DFT-r2SCAN run on Sc5RhAg4 (space group P4/mmm), (101) surface, 13.0 Å film finished: surface energy γ = 1.42 J/m2
DFT (LDA) run on TaB2 (space group P-3m1), Re substituting for Ta, 1 in 18 (remark: doubtful: it includes the strain energy of another functional's geometry) finished: substitution energy E_sub = 2.81 eV
DFT-r2SCAN run on Rh-Pt compound Rh4Pt (space group I4/m), (101) surface plane, 9.7 Å thick layer finished: surface energy γ = 2.54 J/m2
HSEsol run on HfNb5C4 (hafnium niobium carbide) (space group C2/m), (100) surface plane, 13.2 Å thick layer finished: calculated band-gap energy = 0.00 eV
DFT-HSE06 run on Ni4MnSi4Ge2 (space group C2) finished: calculated band-gap energy = 0.00 eV
DFT-PBEsol run on Pd-Cu compound Pd8Cu3 (space group C2/m), Zn_Cu (next to 1 Cu and 11 Pd), 1 of 9 replaced finished: lattice parameter a = 8.585 Å, unit-cell edge length b = 3.772 Å, cell parameter along the c axis = 9.715 Å, ⟨d⟩ from the doped site to its 12 NNs = 2.696 Å, volumetric strain based on volume per atom = 0.329 %
DFT-r2SCAN run on RbNiInCl6 (space group P312) finished: largest atomic spin magnetic moment = 1.624 Bohr magnetons
PET-OMat-S+D3(BJ) (machine-learned potential) run on GaBNP, Zn substituting for Ga in a sheet, 1 in 8 finished: substitution energy E_sub = 0.65 eV
DFT-HSE06 run on Ru4GeSi3 (space group P4/mmm), (110) surface plane, 10.4 Å thick layer (remark: doubtful: it includes the strain energy of another functional's geometry) finished: surface energy γ = 1.77 J/m2
rVV10 run on PNF2 (space group Cmc21), Ge substituting for N, 1 in 8 finished: calculated widest gap in the density of states around EF = 1.777 eV, calculated energy separation between the highest filled and lowest empty states = 0.628 eV
r²SCAN+rVV10 run on In2GaTe3 (indium gallium telluride) (space group P-3m1) (remark: doubtful) finished: near-Fermi-level density of states (DOS, window half-width ≈ 0.4 eV) = 0.426 states/eV per atom
DFT-HSE06 run on Fe-Pd-Ni compound Fe4Pd4Ni (space group I4/mmm), (110) surface plane, 11.4 Å thick layer finished: calculated band-gap energy = 0.00 eV